DFT results

Crystal; Symmetry; Functional; Result
Zn(VO)₂(PO₄)₂; Fdd2; HSE06; calculated Eg 3.13 eV
Na3MnH7; Fmm2; r2SCAN; cell volume per atom 9.6 Å^3/atom
Ca-Y-Mg-Al compound CaYMgAl; P4mm; r2SCAN; cell volume per atom 26.7 Å^3/atom
Y-Mg-Pt-Au compound Y₃Mg₃Pt₂Au; P6̄2m; r2SCAN; "Drude plasma frequency 3.60 eV; root-mean-square Fermi velocity 3.60 ×10⁵ m/s; resistivity–mean free path product (ρλ) 16.0 ×10⁻¹⁶ Ω m²; minimum plasma frequency 2.74 eV; largest principal value of ωp 4.87 eV; best-axis ρλ 8.72 ×10⁻¹⁶ Ω m²"
C₁₂H₂₂O₂; P2₁; r2SCAN+rVV10 shifted to the HSE06 gap; "absorption threshold for vertical transitions at α = 1 μm⁻¹ 6.16 eV; calculated E_onset − Eg 0.17 eV; absorption threshold for vertical transitions at α = 10 μm⁻¹ 6.16 eV; α at 589 nm (direct transitions only) 0.00 per μm; ideal solar cell efficiency η (thickness L = 0.5 μm, direct absorption) 0.0 %"
Na₂N₂O₃·H₂O; Pbcm; r2SCAN; "minimum H–O interatomic distance 0.98 angstrom; distance between nearest nitrogen atoms 1.28 angstrom; minimum N–O interatomic distance 1.31 angstrom; minimum Na–O interatomic distance 2.34 angstrom"
La-Mg-Ag compound La₈MgAg₂; C2/m; r2SCAN; "Re εr at 633 nm wavelength -14; imaginary part of the dielectric function at 633 nm 21"
Sc2Zr3Ni2; C2/m; r2SCAN; "size of the Ni NMR quadrupolar coupling CQ 24.2 MHz; highest NQR transition frequency for Ni 12.5 MHz"
mercury manganese selenide HgMnSe₂; P3m1; r2SCAN+rVV10; "me* (∥ ab) 0.45 m_0; effective electron mass in the c direction 6.3 m_0"
magnesium iron chromium oxide MgFeCrO₄; P4₁22; r2SCAN+U; "NV (300 K) 1e+20 per cm³; splitting between the top valence band and the next same-spin band 0.00 eV; E_VBM − E_VBM(opposite spin) 0.87 eV"
K₂PdBr₄F₂; C2/m; r2SCAN+rVV10; "conduction-band effective mass along b 0.45 m_0; effective electron mass in the c direction 0.54 m_0; electron effective mass m* parallel to the reciprocal axis a* 14 m_0"
Sr-Ca-Mg compound Sr₆Ca₅Mg; Immm; r2SCAN; "electric field gradient Vzz at Mg -0.66 ×10²¹ V/m²; EFG asymmetry parameter η at the Mg site 0.10; size of the Mg NMR quadrupolar coupling CQ 3.16 MHz; highest NQR transition frequency for Mg 0.945 MHz"
cesium plutonium vanadium chloride CsPuVCl₆; P312; r2SCAN+U+rVV10 shifted to the HSE06 gap; "ordinary refractive index at 589 nm 1.64; real part of the refractive index for E ∥ c at 589 nm 1.61"
Co-Pd compound Co₅Pd; C2/m; r2SCAN; "C44 144 GPa; C55 84.8 GPa; C66 132 GPa; C15 32.8 GPa; C25 -5.6 GPa; C35 -31.7 GPa"
diniobium carbide; Pnnm; r2SCAN; "Nb 4d electron count per atom (filled states) 4.0; DOS-weighted average of E − EF over occupied Nb 4d states -2.61 eV; C 2p electron count per atom (filled states) 3.2; DOS-weighted average of E − EF over occupied C 2p states -4.12 eV"
CaAg4Ga2; R-3m; r2SCAN; "electric field gradient Vzz at Ca -1.04 ×10²¹ V/m²; EFG asymmetry parameter η at the Ca site 0.00; size of the Ca NMR quadrupolar coupling CQ 1.03 MHz; highest NQR transition frequency for Ca 0.220 MHz; electric field gradient Vzz at Ga 4.91 ×10²¹ V/m²; EFG asymmetry parameter η at the Ga site 0.00"
Rb2KCuF6; Fm-3m; r2SCAN; "minimum Cu–F interatomic distance 1.89 angstrom; minimum K–F interatomic distance 2.49 angstrom; minimum Rb–F interatomic distance 3.11 angstrom"
magnesium iridium silicide Mg₅Ir₆Si; Immm; r2SCAN; "minimum Ir–Si interatomic distance 2.52 angstrom; minimum Mg–Ir interatomic distance 2.60 angstrom"
BaV₃(BO₃)₄; P1; r2SCAN+U; total magnetic moment per atom 0.25 μ_B/atom
Hf2Au8Al; Immm; r2SCAN; "optical absorption per unit volume of a small spherical particle in water between 400 and 700 nm 16 μm²/μm³; optical absorption per unit volume of a small spherical particle in water between 700 and 1350 nm 4.8 μm²/μm³"
rubidium potassium molybdenum sulfide RbK₂MoS₄; C2; HSE06; largest sphere-integrated Mo moment magnitude 0.57 μB
bismuth sulfide Bi₈S₃; R3̄m; r2SCAN+rVV10; "CIE 1976 lightness 79; CIELAB a* 0.00; CIELAB b* -6; CIELAB chroma 6"
copper rhodium sulfide CuRhS₂; R3̄m; r2SCAN shifted to the HSE06 gap; "ordinary refractive index at 589 nm 3.75; real part of the refractive index for E ∥ c at 589 nm 4.09"
aluminum monoselenide; P6₃/mmc; r2SCAN+rVV10; me* 0.49 m_0